First-principles data

We ran HSE06 on a Pb atom occupying a Ga lattice site (Pb_Ga) in GaZnCoRh [F4̄3m] (1 out of 8) and found that its density of states within about 0.4 eV of the Fermi level is 0.275 states/eV per atom. We ran HSE06 on a Nb atom occupying a Rh lattice site (Nb_Rh) in Co₃Rh [Pm3̄m] (1 out of 8) and found that its density of states within about 0.4 eV of the Fermi level is 0.360 states/eV per atom, its spin polarisation near the Fermi level is -36.54 %, its net spin moment of the cell is 54.66 μB and its largest spin moment on one atom is 2.163 μB. We ran HSE06 on an Au atom occupying an Ir lattice site (Au_Ir) (site 1 of 2) in Al₂NiIr₂MnTi₂ [P4̄m2] (1 out of 8) and found that its density of states within about 0.4 eV of the Fermi level is 0.228 states/eV per atom. When a Li atom occupying a Pd lattice site (Li_Pd) in Ga₂PdRhLa [I4̄m2] (1 out of 5) is calculated with r2SCAN+SOC, the density of states within about 0.4 eV of the Fermi level is 0.625 states/eV per atom. We ran TM on Au substituting for Cu in MgCu4In [F-43m] (1 in 16) and found that its density of states within about 0.4 eV of the Fermi level is 0.399 states/eV per atom. We ran HSE06 on TiPtAl [P63/mmc] and found that its density of states within about 0.4 eV of the Fermi level is 0.484 states/eV per atom. When a Pd atom occupying a Ru lattice site (Pd_Ru) in Al₄NiCo₂Ru [P4/mmm] (1 out of 4) is calculated with HSE06, the density of states within about 0.4 eV of the Fermi level is 0.242 states/eV per atom. When IrNi₃Y₂Ge₄ [P4̄m2] is calculated with HSE06, the density of states within about 0.4 eV of the Fermi level is 0.340 states/eV per atom. When a Cu atom occupying a Cr lattice site (Cu_Cr) in CrMo₃Hf₂ [R3̄m] (1 out of 4) is calculated with vdW-DF2, the density of states within about 0.4 eV of the Fermi level is 0.799 states/eV per atom. We ran vdW-DF2 on an Au atom occupying a Pt lattice site (Au_Pt) in Pt₂IrRuLa₈ [P2/m] (1 out of 8) and found that its density of states within about 0.4 eV of the Fermi level is 1.084 states/eV per atom. When a neutral Rh vacancy (site 3 of 5) in ScZr3Rh12 [P4/mmm] (32-atom cell) is calculated with r2SCAN+D3(BJ), the density of states within about 0.4 eV of the Fermi level is 0.843 states/eV per atom. We ran PBEsol on a neutral Ga-on-Al antisite (Ga_Al) (next to 4 Al and 8 Cu) in Al₄GaCu₇ [P1̄] (supercell size: 24 atoms) and found that its density of states within about 0.4 eV of the Fermi level is 0.232 states/eV per atom. We ran HSE06 on a Ni atom occupying an Al lattice site (Ni_Al) (site 1 of 5) in Al₇AuSr₂ [P4mm] (1 out of 28) and found that its density of states within about 0.4 eV of the Fermi level is 0.269 states/eV per atom. We ran PBEsol on Cu₂AuPdLu₄ [Pm] and found that its density of states within about 0.4 eV of the Fermi level is 0.651 states/eV per atom, its shear modulus (Hill average) is 32.42 GPa, its Young's modulus (Hill average) is 87.16 GPa, its highest zone-centre vibration of the computed cell is 164.4 cm⁻¹, its energy of mixing from Lu2AuCu and Lu2PdCu in the Pmc21 structure is -1.135 meV/atom and its Poisson's ratio (Hill average) is 0.344. When Al₃CoTa₂ [R3̄m] is calculated with r2SCAN+SOC, the density of states within about 0.4 eV of the Fermi level is 0.702 states/eV per atom. When a neutral O vacancy in K2NbRuO6 [Fm-3m] (30-atom cell) is calculated with PBEsol, the density of states within about 0.4 eV of the Fermi level is 0.483 states/eV per atom.